At the HISS level, Ga2Zn2YSr [P-3m1] shows an average volume per atom of 22.6 A^3/atom. At the HSE06 hybrid DFT level, lithium orthoniobate (Li3NbO4) [I4/mmm] (at 6 GPa) shows a computed direct band gap of 2.722 eV. According to rVV10, Hf2SSeTe2 [P3m1] has an average volume per atom of 27.8 A^3/atom. At the r2SCAN+D3(BJ)-ATM level, ordered Ga0.5Al0.5P [Pmm2] shows an average volume per atom of 20.2 A^3/atom. According to DFT (PBEsol), AlTiY2C [P4/mmm] has a DOS within ~0.4 eV of EF of 0.769 states/eV per atom, a Hill shear modulus of 74.22 GPa, a Young's modulus (Voigt–Reuss–Hill average) of 179.0 GPa, a maximum zone-centre phonon frequency ω_max of the modelled cell of 519.3 cm⁻¹, an isotropic Poisson ratio (VRH) of 0.206 and a longitudinal wave speed cL in a polycrystal of 6.687 km s⁻¹. According to SevenNet-0 (machine-learned potential), germanium oxide (GeO2) [Pna21] (-0.5% uniaxial strain along [100]) has an E(ε) − E(0) of 0.056 meV atom⁻¹ and a uniaxial stress (+ tensile, − compressive) of -0.218 GPa. According to HSE06+D3(BJ), NbTeS [P2/m] has an average volume per atom of 21.0 A^3/atom. According to DFT-LDA, NiMn2Cr [P4/mmm] (-0.75% uniaxial strain along [100]) (remark: doubtful) has a DOS within ~0.2 eV of EF of 1.121 states/eV per atom, a mean Fermi velocity ⟨vF⟩ of 1.930 10⁵ m/s, a spin polarization around the Fermi energy of -14.37 % and a largest local spin magnetic moment μ_spin of 2.795 Bohr magnetons.